With HSE06, we obtain for V(O) in strontium zirconium oxide (Sr2ZrO4) (#55) (4g site at (0.21, 0.05, 0)) (remark: further charges may be stable) a (2+/+) thermodynamic transition level above the valence band edge of 3.21 eV, a (2+/+) thermodynamic transition level below the conduction band edge of 1.90 eV, a (+/0) thermodynamic transition level above the valence band edge of 4.13 eV and a (+/0) thermodynamic transition level below the conduction band edge of 0.98 eV.
With HSE06, we obtain for the Al(Sc)-N(O) complex in cubic Sc2O3 (#206) (remark: Al_Sc–N_O(+5) can rearrange into a lower defect; the host may rearrange around Al_Sc–N_O(+5)) a binding energy Eb (> 0 is attractive) for (Al(Sc)–N(O))••••• formed from Al(Sc)• + N(O)•••• of 0.64 eV.
Calculations on the (101) surface of Rb2C6O4Br2·2H2O (P21/c) (ending in Br over half a plane of H and O) with r²SCAN+rVV10 yield a γ_surf of 0.2 J/m².
Calculations on a (021) slab of strontium nickel ruthenium oxide (SrNiRuO6) (#5) (terminated by 2 O over Ru, from the bulk band edges) with HSE06 yield an electron affinity of 5.2 eV.
Calculations on a (010) slab of scandium silicide (Sc3Si5) (#43) (terminated by ScSi over Si) with r²SCAN yield a work function φ of 3.9 eV.
With r²SCAN, we obtain for an orthorhombic perovskite ScLaO3(010) slab (terminated by a half layer of LaO over O, from the bulk band edges) a VBM depth below vacuum of 4.6 eV.
With r²SCAN, we obtain for a (100) slab of manganese boride (MnB4) (#58) (terminated by a half layer of Mn over B) an out-of-plane displacement of outer manganese atoms (positive away from the slab centre) of 0.02 Å.
With r²SCAN+rVV10 with HSE06 band edges, we obtain for As on Sb's site in Ga4SbAs3 (P-43m) (in the growth that favours it most) (remark: Its formation energy is below zero at every Fermi level, so either the crystal takes up this defect in bulk, or a competing phase that would limit it isn't listed) a ΔHf (EF = E_VBM + Eg/2) of -0.19 eV.